Q: What does OFR2 give for Ag3AuIn4O8 in R-3m (remark: doubtful: it includes the strain energy of another functional's geometry)?
A: The alloy formation enthalpy from the R-3m parent compounds AgInO2 and AuInO2 is -9.221 meV/atom.

Q: What does WC give for the (101) face of LaPd4Sn2 in I4/mcm (14.6 Å thick film) (remark: doubtful: it includes the strain energy of another functional's geometry)?
A: The specific surface energy is 1.40 J/m².

Q: What does r²SCAN give for Se substituting for Bi in Cu2BiO4 in C2/c (1 in 4)?
A: The DOS within ~0.4 eV of EF is 0.221 states/eV per atom, the near-EF spin polarization is 33.85 %, the total magnetization of the cell is 4.887 μ_B and the maximum site-projected spin moment is 0.613 μ_B.

Task: estimate the optB86b-vdW result for NiPS in Pca21.
Answer: DOS within ~0.4 eV of EF 0.577 states/eV per atom

Task: estimate the LDA result for the (100) face of KNa2P in Pmmn (14.7 Å thick film).
Answer: E_vac − E_VBM 3.38 eV

Q: What does HSE06 give for La3Pd in Pnma?
A: The DOS within ~0.4 eV of EF is 0.959 states/eV per atom.

Q: What does r²SCAN give for a neutral Ta vacancy (site 1 of 3) in Ta5Cr in Cmmm (cell size N_atoms = 24)?
A: The DOS within ~0.4 eV of EF is 1.167 states/eV per atom.

Task: estimate the PBEsol result for the (10-10) face of AuAg2In in P-3m1 (13.1 Å thick film).
Answer: E_vac − EF 4.36 eV